Pb4Cd2Se5Te (space group P-3m1), -0.75% biaxial strain in the (0001) plane; HSE06 hybrid DFT; a: 4.262 Å; c lattice constant: 21.17 Å; ρ: 7.857 g cm⁻³; mean NN distance: 3.002 Å; minimum first-shell distance around Te: 3.024 Å; maximum distance from Te to its first-shell neighbors: 3.024 Å